Computed values

1. Cd₃MgS₄ in Pmn2₁, no. 31: derived from HSE06, and from the study of doping limits (r2SCAN+rVV10, against HSE06's band edges) width of the Fermi-level window between the doping limits 3.19 eV
2. Al₂AuTi in P4/mmm, no. 123: r2SCAN formation energy per atom -0.54 eV atom⁻¹
3. Cu₄Ge₄Sr₃(013) in Immm, no. 71: r2SCAN surface formation energy 0.96 J/m²
4. KLi₂S₄Sb in I4̄2m, no. 121: r2SCAN+rVV10 total magnetic moment per atom 0.00 μB per atom